Simulation summary

Sr₃As₂ (I4̄2d, #122) | r²SCAN+rVV10 | NN Sr–As separation 3.05 Å
La₈S₁₁ (Cmcm, #63) | r²SCAN+rVV10 | NN La–S separation 2.81 Å
Ce₇Ni₃ (P6₃mc, #186) | r2SCAN | NN Ce–Ni separation 2.76 Å
TlSn2SbO8 (Cmmm) | r2SCAN | NN Sb–O separation 1.97 Å | NN Sn–O separation 2.05 Å | NN Tl–O separation 2.16 Å
Cr₃Si₄ (I4/mmm, #139) | r2SCAN | NN Cr–Si separation 2.43 Å | shortest Si–Si distance 2.44 Å
C₂₆H₃₂Cl₂MnN₄O₂ (P1̄, #2) | r²SCAN+rVV10 | NN H–O separation 0.98 Å | NN N–H separation 1.01 Å | NN H–C separation 1.08 Å | shortest C–C distance 1.39 Å | NN H–Cl separation 2.12 Å | NN Mn–O separation 2.16 Å
Y7Ni5In6Ge3 (P-6) | r2SCAN | NN Ni–Ge separation 2.36 Å | NN Ni–In separation 2.65 Å | NN Y–Ni separation 2.86 Å | NN Y–Ge separation 2.98 Å
C14H8Br2F2O2 (P21/c) | r²SCAN+rVV10 | NN C–H separation 1.08 Å | shortest C–C distance 1.33 Å | NN C–O separation 1.33 Å | NN C–F separation 1.35 Å | NN C–Br separation 1.90 Å